Computed values

Compound; Space group; Functional; Result
MoNbKN4; I-4; DFT (r2SCAN); formation energy from the elements -0.7 eV/atom
Bi5PbAg2Rb8; P1; r2SCAN+rVV10; magnetic moment 0.0 μB per atom
CdK4P2; R-3m; r2SCAN+rVV10; formation energy from the elements -0.5 eV/atom
In3Zn2Li2P5; I-4m2; r2SCAN, static, by perturbation theory; "powder average of the second-order non-linear coefficient d at zero frequency 64.25 pm/V; static SHG d_max (parallel polarizations) 87.78 pm/V"
Ti4InC3; R-3m; DFT (r2SCAN); "density ρ 5.65 g/cm³; energy above the convex hull of competing phases 13 meV atom⁻¹; E_coh 6.40 eV/atom; electronic density of states at the Fermi level N(E_F) 0.26 per eV per atom"
In4GeSiS4; P3m1; a calculation of effective masses (r2SCAN on HSE06's structure, without spin-orbit coupling); "⟨m_h*⟩ 0.57 m_e; m*_DOS,e 0.24 m_e; smallest principal value of the conduction-band effective mass tensor 0.23 m_e; heaviest principal electron mass 0.32 m_e; interband spacing to the next-higher band at the electron band edge 0.42 eV; hole DOS mass 1.36 m_e"
Ga5Sc3O12; Ia-3d; DFT (r2SCAN); "largest principal effective mass of holes 4.74 m_e; energy separation to the next band at the valence band maximum 0.00 eV; closest approach in energy of the next band to the lowest conduction band in the vicinity of the CBM 0.16 eV; smallest separation ΔE_min to the next band for near-edge hole states 0.00 eV; abs(E_c↑ − E_c↓) 0.00 eV; absolute VBM offset between spin channels 0.00 eV"
Li4BN5; C2/m; hybrid DFT (HSE06); formation energy from the elements -0.5 eV/atom